{"compound": "a-InGaZnO4 model prepared by cooling at 270 K/ps", "system": "O atom (bonded to 1 In and 2 Ga; to 2 In and 2 Ga without the defect; 3.79 Å from the defect) at interstitial H (charge -1; as a hydroxyl; nearest metals Ga at 2.2 Å, In at 2.6 Å, In at 2.6 Å, Zn at 2.9 Å and In at 3.4 Å)", "method": "r²SCAN", "remark": "such values missed their lab check; a learned potential made the glass; it may ionize in a larger cell; metals trap two of the electrons, and in HSE06 such forms are almost never as stable as charge +1", "quadrupole coupling C_Q of ¹⁷O [MHz]": 4.75, "field-gradient asymmetry η": 0.88}